Simulation summary

Crystal  Functional  Relative total energy (Fddd phase taken as zero) [meV/atom]
rutile SnO$_{2}$  MACE-MPA-0 (machine-learned potential)  -390.3
C49-TiSi$_{2}$  PET-MAD-S 1.6 (machine-learned potential)  -23.91